crystal, system, functional, remark, result
InGaZnO4 in the amorphous state, "O atom (bonded to 1 In, 1 Ga and 1 Zn; 3.67 Å from the defect) at interstitial H (charge +1; as a hydroxyl; nearest metals Ga at 2.4 Å, Ga at 2.6 Å, In at 2.7 Å, In at 2.8 Å and In at 2.8 Å)", HSE06 on r2SCAN geometries, such values missed their lab check; a learned potential made the glass, quadrupole coupling C_Q of ¹⁷O 5.64 MHz
amorphous In-Ga-Zn oxide (In:Ga:Zn = 10:1:1), "O atom (of a hydroxyl; neighbours In at 2.17 Å (which has 5 O), In at 2.20 Å (6 O), In at 2.31 Å (6 O); H at 0.971 Å; 0.97 Å from the defect) at interstitial H (charge -1; as a hydroxyl; nearest metals In at 2.5 Å, In at 2.6 Å, In at 2.8 Å, In at 2.8 Å and Zn at 3.4 Å)", DFT-r2SCAN, "such values missed their lab check; a learned potential made the glass; it may ionize in a larger cell; metals trap two of the electrons, and in HSE06 such forms are almost never as stable as charge +1", quadrupole coupling C_Q of ¹⁷O -6.61 MHz; field-gradient asymmetry η 0.17
a-InZnO (In:Zn = 1:1), "O atom (bonded to 1 In and 3 Zn at 2.01 to 2.30 Å), defect-free quenched configuration #2", DFT-r2SCAN, such values missed their lab check; a learned potential made the glass, quadrupole coupling C_Q of ¹⁷O 3.14 MHz; field-gradient asymmetry η 0.65
amorphous In-Ga-Zn-O (In:Ga:Zn = 3:2:1), "O atom (bonded to 3 In and 1 Zn; 3.87 Å from the defect) at an O vacancy (charge 0; the missing O was bonded to 3 In and 1 Ga; nearest metals In at 1.4 Å, Ga at 2.1 Å, In at 2.3 Å, In at 2.6 Å and Zn at 3.3 Å)", LAK on r2SCAN geometries, such values missed their lab check; a learned potential made the glass; it may ionize in a larger cell, quadrupole coupling C_Q of ¹⁷O 3.59 MHz
amorphous In-Ga-Zn-O (In:Ga:Zn = 4:2:3), "O atom (bonded to 2 In and 1 Zn; to 3 In and 1 Zn without the defect; 1.51 Å from the defect) at interstitial H (charge +1; as a hydroxyl; nearest metals Zn at 2.2 Å, Zn at 2.6 Å, In at 2.6 Å, In at 2.7 Å and In at 2.8 Å)", HSE06 on r2SCAN geometries, such values missed their lab check; a learned potential made the glass, quadrupole coupling C_Q of ¹⁷O 4.33 MHz
amorphous In-Ga-Zn-O (In:Ga:Zn = 2:1:1), "O atom (bonded to 2 In and 1 Ga; 2.26 Å from the defect) at an O vacancy (charge +2; the missing O was bonded to 1 In and 2 Ga; nearest metals Ga at 2.3 Å, In at 2.5 Å, Ga at 2.6 Å, In at 3.1 Å and In at 3.6 Å)", LAK on r2SCAN geometries, such values missed their lab check; a learned potential made the glass, quadrupole coupling C_Q of ¹⁷O 5.35 MHz
a-InGaO (In:Ga = 3:1), "O atom (bonded to 3 In; 3.25 Å from the defect) at an O vacancy (charge +2; the missing O was bonded to 2 In and 2 Ga; nearest metals In at 2.2 Å, Ga at 2.4 Å, In at 2.5 Å, Ga at 2.6 Å and Ga at 3.4 Å)", DFT-r2SCAN, such values missed their lab check; a learned potential made the glass; includes a lasting rearrangement of the glass, quadrupole coupling C_Q of ¹⁷O 3.91 MHz; field-gradient asymmetry η 0.64
amorphous In-Ga-Zn-O (In:Ga:Zn = 1:1:4), "O atom (bonded to 2 In and 1 Ga; 3.95 Å from the defect) at interstitial H (charge -1; as a hydroxyl; nearest metals Zn at 2.3 Å, In at 2.6 Å, Ga at 2.7 Å, In at 2.8 Å and Ga at 2.8 Å)", DFT-r2SCAN, "such values missed their lab check; a learned potential made the glass; it may ionize in a larger cell; metals trap two of the electrons, and in HSE06 such forms are almost never as stable as charge +1", quadrupole coupling C_Q of ¹⁷O 3.76 MHz; field-gradient asymmetry η 0.59